compound, symmetry, system, theory, remark, result
As2 Cu2 K3 Rb1, Pm, "neutral v_{As} center (8-fold site), 32-atom cell", RS-DDH, -, total spin moment ms of the cell 1 μB; max. atomic spin moment ms 0.033 μB
Au5 Ca6 Pd1, C2/m, "Sr_{Ca} center (next to 6 Au and 2 Pd), 1 in 18", DFT-r2SCAN, -, a-axis length 5.088 Å; b lattice parameter 15.28 Å; unit-cell parameter c 7.211 Å; mean distance between the dopant and its 8 nearest neighbours 3.205 Å; ΔV/V (per-atom volumes) 0.981 %
Ga1 Hf4 N2 Sn1, P-6m2, "Nb_{Hf} center (site 2 of 2), 1 in 16", rev-vdW-DF2, -, mean density of states in a window of roughly ±0.4 eV centred on EF 0.375 states/eV per atom
Ca3Zn, Cmcm, "Zr substituting for Ca (6-fold site), 1 in 18", DFT-HSE06, -, mean density of states in a window of roughly ±0.4 eV centred on EF 0.810 states/eV per atom
Cl1 Cu1 In2 Se3, Cm, -, TM, doubtful: it includes the strain energy of another functional's geometry, heat of formation -0.52 eV atom⁻¹
Ga4 Se1 Si2 Te1, I-4, -, GLLB-SC, -, calculated band-gap energy 1.24 eV
InSb-IV, Cmcm, "Sc substituting for In (site 1 of 2), 1 in 12", DFT-r2SCAN, doubtful: it includes the strain energy of another functional's geometry, substitution energy E_sub -1.40 eV
Ti2Pt2InBi, I-42d, "(110) surface, 4.4 Å film", DFT-r2SCAN, -, mean nearest-neighbour distance 2.549 Å; geometric slab thickness excluding atomic radii 3.118 Å; separation of the closest pair of atoms 2.436 Å
Rh1 Ru1 Ti1 Zn1, P4mm, -, PET-MAD-S 1.6 (machine-learned potential), -, lowest optical-branch frequency at the BZ center (negative for an imaginary mode) 125.7 cm⁻¹
Be1 Hg1 S2, I-42d, "(110) facet, 7.7 Å film", DFT-HSE06, -, mean nearest-neighbour distance 2.158 Å; geometric slab thickness excluding atomic radii 6.537 Å; separation of the closest pair of atoms 2.014 Å
Hf6 Pt1 Se2, P-62m, -, PET-MAD-S 1.6 (machine-learned potential), -, lowest optical-branch frequency at the BZ center (negative for an imaginary mode) 62.48 cm⁻¹
KZnSb, P63/mmc, "(11-20) surface, 6.7 Å film", PET-OMat-S (machine-learned potential), -, surface energy γ 0.34 J/m^2
Al1 La1 Zn1, Imm2, "(100) facet, 6.9 Å film", HSEsol+SOC, -, mean density of states in a window of roughly ±0.2 eV centred on EF 0.671 states/eV per atom
Ni6 Pt1 Sn1, P-6m2, "neutral v_{Ni} center (site 2 of 2), 24-atom cell, from the pure elements", DFT-HSE06, doubtful: it includes the strain energy of another functional's geometry, E_f 0.57 eV
As2 Se3, C2/m, "vanadium atom occupying an As lattice site (3-fold site), 1 in 12", SOGGA, doubtful: it includes the strain energy of another functional's geometry, substitution energy E_sub -0.42 eV
Ru1 Si2 V5, P-4m2, -, r2SCAN+SOC, -, mean density of states in a window of roughly ±0.4 eV centred on EF 0.552 states/eV per atom